Computed values

FePtPdNi (100) surface (No. 119), slab thickness = 7.6 Å
functional: r2SCAN meta-GGA
WF: 4.82 eV

D019 WIr<sub>3</sub> (10-10) surface, slab thickness = 19.0 Å
functional: DFT-LDA
remark: doubtful
density of electronic states g(E) within roughly 0.2 eV on either side of the Fermi level: 0.669 states/eV per atom

PdNi3GeSi3 (R3), neutral Si vacancy, 32-atom cell
functional: HSE06 hybrid DFT
remark: doubtful: the average over energy may be far from the value at the Fermi level itself, and can even change the other way
density of electronic states g(E) within roughly 0.4 eV on either side of the Fermi level: 0.263 states/eV per atom

BaTeSe2 (C2/c)
functional: HSE06 hybrid DFT
computed largest gap near E<sub>F</sub>: 0.915 eV
computed E<sub>gap</sub> (HOMO-LUMO): 0.915 eV

ordered ZnS<sub>0.25</sub>Te<sub>0.75</sub> (No. 38), neutral antisite tellurium on the zinc sublattice (Te<sub>Zn</sub>) (next to 1 S and 3 Te), 32-atom supercell, elemental reference states
functional: PET-OMat-S+D3(BJ) (machine-learned potential)
formation energy E<sub>f</sub>: 2.40 eV

Sr<sub>2</sub>PdNi<sub>3</sub>As<sub>4</sub> (No. 115), neutral arsenic interstitial (As<sub>i</sub>), 30-atom host supercell
functional: DFT (PBEsol)
density of electronic states g(E) within roughly 0.4 eV on either side of the Fermi level: 0.452 states/eV per atom

YAl<sub>3</sub>O<sub>6</sub>, (100) slab, thickness ≈ 10 Å, indices referred to the ordered cell
functional: r2SCAN meta-GGA
VBM depth below vacuum: 5.30 eV

LiNbOsSn (No. 216)
functional: r2SCAN meta-GGA
computed largest gap near E<sub>F</sub>: 0.532 eV
computed E<sub>gap</sub> (HOMO-LUMO): 0.532 eV

Hg2Zn3Se3Te2 (Cm), In substituting for Zn (site 1 of 3), 1 in 9
functional: r2SCAN meta-GGA
a: 14.34 angstrom
b-axis length: 4.285 angstrom
unit-cell parameter c: 10.53 angstrom
average distance from the dopant site to its 4 nearest neighbors: 2.764 angstrom
ΔV<sub>atom</sub>/V<sub>atom</sub>: 2.716 %

CoNi2Cu2Al5 (P4mm)
functional: optPBE-vdW
computed band-gap energy: 0.00 eV

ScInN2 (P3m1), (11-20) surface, 7.1 Å film
functional: r2SCAN meta-GGA
computed band-gap energy: 1.34 eV

ZrMnGe (No. 62)
functional: PET-OMat-S (machine-learned potential)
atomic volume: 16.4 A^3/atom